Cd2CuCsTe3 (Ama2) was studied in DFT (r2SCAN), where its electronic dielectric constant equals 7.81. Within DFT (r2SCAN), PbKF3 (R3c) is found to have an electronic dielectric constant of 2.60, a min. optical phonon freq. (Γ point) of 73 cm-1, a highest zone-centre phonon wavenumber with the longitudinal-optical (LO) correction of 382 cm-1 and a mean polar phonon frequency of 154 cm-1. CuScAsCl (P-3m1) was studied in DFT (r2SCAN), where its electronic dielectric constant equals 9.32, its min. optical phonon freq. (Γ point) equals 42 cm-1, its highest zone-centre phonon wavenumber with the longitudinal-optical (LO) correction equals 305 cm-1 and its mean polar phonon frequency equals 171 cm-1. Within DFT (r2SCAN), YVO4 (yttrium vanadate) (I41/amd) is found to have an electronic dielectric constant of 3.96, a min. optical phonon freq. (Γ point) of 92 cm-1 and a highest zone-centre phonon wavenumber with the longitudinal-optical (LO) correction of 968 cm-1. Within DFT (r2SCAN), Hg2As3I (C2/c) is found to have an electronic dielectric constant of 13.54. LuTlLi2O4 (P21/m) was studied in DFT (r2SCAN), where its electronic dielectric constant equals 4.30, its lowest optical phonon frequency equals 46 cm-1, its highest zone-centre phonon wavenumber with the longitudinal-optical (LO) correction equals 679 cm-1 and its vibrational frequency of lithium moving in phase with its own copies equals 428 cm-1. Pt3K4 (R-3m) was studied in DFT (r2SCAN), where its electronic dielectric constant equals 7.47. Within DFT (r2SCAN), WOCl3 (Imm2) is found to have an electronic dielectric constant of 4.87. OsAsP (Pmn21) was studied in DFT (r2SCAN), where its electronic dielectric constant equals 16.96. Within DFT (r2SCAN), Lu2O2(CO3) (Cmcm) is found to have an electronic dielectric constant of 3.55, a min. optical phonon freq. (Γ point) of 45 cm-1 and a highest zone-centre phonon wavenumber with the longitudinal-optical (LO) correction of 1583 cm-1. cubic perovskite rubidium magnesium trifluoride was studied in DFT (r2SCAN), where its electronic dielectric constant equals 2.14, its min. optical phonon freq. (Γ point) equals 155 cm-1, its highest zone-centre phonon wavenumber with the longitudinal-optical (LO) correction equals 507 cm-1 and its mean polar phonon frequency equals 219 cm-1. Ce2Ba3O7 (Cmc21) was studied in DFT (r2SCAN), where its electronic dielectric constant equals 4.54, its min. optical phonon freq. (Γ point) equals 56 cm-1, its highest zone-centre phonon wavenumber with the longitudinal-optical (LO) correction equals 663 cm-1 and its mean polar phonon frequency equals 131 cm-1.